First-principles data

According to MACE-MPA-0 (machine-learned potential), Zn<sub>2</sub>OS in I-42d has an elastic stiffness c44 of 51.62 GPa, a Hill-averaged Poisson ratio of 0.329, a polycrystalline P-wave velocity of 5.260 km/s, an isotropic aggregate V<sub>S</sub> of 2.657 km/s and a Debye temperature derived from elastic moduli of 353.6 K.
According to r2SCAN, MoAu<sub>3</sub> in R-3m (keeping the MoPd<sub>3</sub> lattice) has a mean nearest-neighbour distance of 2.743 Å and a mean Au-site bond distance (CN = 12) of 2.773 Å.
According to HSE06, NbO in P4/nmm has a density of states within about 0.2 eV of the Fermi energy of 0.516 states/eV per atom and an average electron speed at the Fermi level of 4.892 10⁵ m/s.
According to r2SCAN, Zr<sub>2</sub>CuGe in P4/mmm (keeping the Ti<sub>2</sub>CuGe lattice) has a mean nearest-neighbour distance of 2.732 Å and a mean Zr-site bond distance (CN = 12) of 2.750 Å.